Simulation summary

crystal	symmetry	system	functional	result
Cu2O	Pn-3m	-	PET-OMAD-S (machine-learned potential)	wavenumber of the lowest-lying optical phonon at the Brillouin zone centre (negative if imaginary) 37.04 1/cm
CoPdPt	P3m1	-	EAM (force field)	wavenumber of the lowest-lying optical phonon at the Brillouin zone centre (negative if imaginary) 75.40 1/cm
SnSi7C8	P3m1	-2% uniaxial strain along [0001]	GGA-PBEsol	wavenumber of the lowest-lying optical phonon at the Brillouin zone centre (negative if imaginary) 76.88 1/cm; one-third of the trace of the high-frequency dielectric tensor 7.475; n_avg (long-wavelength limit, mean over directions) 2.734; refractive index difference n_e − n_o 0.059
wurtzite InN	-	-1.2% isotropic strain within the (0001) plane	PET-OMat-S (machine-learned potential)	wavenumber of the lowest-lying optical phonon at the Brillouin zone centre (negative if imaginary) 83.34 1/cm
Mg2ZnO3	P-3m1	-2.4% biaxial strain in the (0001) plane	GGA-PBEsol	wavenumber of the lowest-lying optical phonon at the Brillouin zone centre (negative if imaginary) 145.9 1/cm; one-third of the trace of the high-frequency dielectric tensor 3.658; n_avg (long-wavelength limit, mean over directions) 1.913; refractive index difference n_e − n_o 0.000
CaPd5	P6/mmm	+0.8% isotropic strain within the (0001) plane	SevenNet-0 (machine-learned potential)	wavenumber of the lowest-lying optical phonon at the Brillouin zone centre (negative if imaginary) -37.30 1/cm
Li2TiF6	P42/mnm	-	r²SCAN	wavenumber of the lowest-lying optical phonon at the Brillouin zone centre (negative if imaginary) 68.94 1/cm; one-third of the trace of the high-frequency dielectric tensor 2.375; n_avg (long-wavelength limit, mean over directions) 1.541; refractive index difference n_e − n_o 0.022
PtS	P42/mmc	+5.4% shear strain between [110] and [001]	LDA	wavenumber of the lowest-lying optical phonon at the Brillouin zone centre (negative if imaginary) 107.7 1/cm